Simulation summary

compound  symmetry  system  method  remark  result
InGaZnO$_{4}$ (amorphous, quench rate = 270 K/ps)  -  Zn atom (with a share of the trapped electrons; neighbours O at 1.85, 2.08 and 2.13 Å; nearest metal In at 2.53 Å; 4.87 Å from the defect) at interstitial H (charge -1; as a hydroxyl; nearest metals Zn at 2.1 Å, Ga at 2.3 Å, Ga at 2.5 Å, In at 2.9 Å and In at 3.2 Å)  HSE06 ΔSCF on r2SCAN geometries  not checked against measurements; a learned potential made the glass; metals trap two of the electrons, and in HSE06 such forms are almost never as stable as charge +1; includes a lasting rearrangement of the glass; without the cell's charged background, about 0.2 eV higher per unit of positive charge  zinc 2p core-level binding energy minus its mean value in the film without defects 0.36 eV
alpha-quartz SiO2  P3221  C on O's site next to Sn on Si's site, charge -1, spin 1/2, about C1 symmetry, nucleus: C with 1 Si at 1.78 Å and 1 Sn at 2.02 Å, part of the defect and with the most spin  r2SCAN on HSE06 geometries  -  N↑ − N↓ in the atom's Voronoi cell 0.827 electrons